* ZrGeO4 [Cmmm]: DFT-PBEsol K<sub>0</sub> 218 GPa [measured: ZrGeO4 (I41/a): bulk modulus 238 GPa]
* CoNiCd<sub>2</sub> [P4/mmm]: DFT-PBEsol K<sub>0</sub> 143 GPa